Calculated properties

According to r²SCAN, an O atom (bonded to 2 In and 1 Ga; 3.32 Å from the defect) at an O vacancy holding one H (charge -1; as H on metal; the missing O was bonded to 3 In; nearest metals In at 2.0 Å, In at 2.2 Å, In at 2.3 Å, Ga at 3.2 Å and Zn at 3.6 Å) in amorphous InGaZnO4 of low density (4.75 g/cm³) (remark: such values missed their lab check; a learned potential made the glass; it may ionize in a larger cell; metals trap two of the electrons, and in HSE06 such forms are almost never as stable as charge +1) has a C_Q (e²qQ/h) of ¹⁷O of 5.57 MHz and a quadrupole asymmetry parameter η of 0.52.
According to HSE06 on r2SCAN geometries, an O atom (bonded to 2 In, 1 Ga and 1 Zn; 3.96 Å from the defect) at interstitial H (charge +1; as a hydroxyl; nearest metals Zn at 2.3 Å, Zn at 2.5 Å, Ga at 2.5 Å, In at 2.9 Å and Ga at 3.0 Å) in amorphous In-Ga-Zn oxide (In:Ga:Zn = 1:1:2) (remark: such values missed their lab check; a learned potential made the glass) has a C_Q (e²qQ/h) of ¹⁷O of 4.33 MHz.
At the r²SCAN level, an O atom (bonded to 1 In, 1 Ga and 1 Zn at 1.79 to 2.05 Å) in amorphous In-Ga-Zn-O (In:Ga:Zn = 3:2:1) (defect-free, quenched sample 2) (remark: such values missed their lab check; a learned potential made the glass) shows a C_Q (e²qQ/h) of ¹⁷O of 5.34 MHz and a quadrupole asymmetry parameter η of 0.51.
According to LAK on r2SCAN geometries, an O atom (bonded to 4 In at 2.15 to 2.34 Å) in In2O3 in the amorphous phase (defect-free, quenched sample 1) (remark: such values missed their lab check; a learned potential made the glass) has a C_Q (e²qQ/h) of ¹⁷O of 4.40 MHz.
At the HSE06 on r2SCAN geometries level, an O atom (bonded to 2 In and 2 Zn; 2.79 Å from the defect) at an O vacancy (charge 0; the missing O was bonded to 4 In; nearest metals In at 1.8 Å, In at 2.2 Å, In at 2.3 Å, In at 2.5 Å and In at 3.7 Å) in amorphous In-Ga-Zn-O (In:Ga:Zn = 5:1:3) (remark: such values missed their lab check; a learned potential made the glass) shows a C_Q (e²qQ/h) of ¹⁷O of -3.20 MHz.
According to r²SCAN, an O atom (bonded to 2 In and 1 Ga; 3.85 Å from the defect) at interstitial H (charge +1; as a hydroxyl; nearest metals Ga at 2.7 Å, In at 2.8 Å, In at 2.8 Å, In at 2.8 Å and Zn at 2.9 Å) in amorphous In-Ga-Zn-O (In:Ga:Zn = 3:1:2) (remark: such values missed their lab check; a learned potential made the glass; includes a lasting rearrangement of the glass) has a C_Q (e²qQ/h) of ¹⁷O of 3.83 MHz and a quadrupole asymmetry parameter η of 0.87.
According to r²SCAN, an O atom (bonded to 3 Ga at 1.82 to 1.94 Å) in a-Ga-Zn-O (cation ratio Ga:Zn = 5:1) (defect-free, quenched sample 2) (remark: such values missed their lab check; a learned potential made the glass) has a C_Q (e²qQ/h) of ¹⁷O of 4.68 MHz and a quadrupole asymmetry parameter η of 0.78.
At the r²SCAN level, an O atom (bonded to 2 Ga and 2 Zn; 3.30 Å from the defect) at an O vacancy holding two H (charge 0; as two H on metals; the missing O was bonded to 2 In and 1 Ga; nearest metals In at 1.8 Å, Ga at 1.8 Å, In at 2.3 Å, Ga at 3.1 Å and Ga at 3.2 Å) in amorphous In-Ga-Zn-O (In:Ga:Zn = 1:3:2) (remark: such values missed their lab check; a learned potential made the glass) shows a C_Q (e²qQ/h) of ¹⁷O of -2.21 MHz and a quadrupole asymmetry parameter η of 0.50.